DFT results

When the reaction OH* + MeSO3H → O3SMe* + H2O (MeSO3H = methanesulfonic acid) on amorphous SiO₂ with 4.1 OH per 100 Å² of surface (supercell area of 1.45 nm²) is calculated with r2SCAN+rVV10 (remark: one patch of a glass that a learned potential made; the slab has a lower form), the bond distance of the new Si-O bond in the final state is 1.67 Å.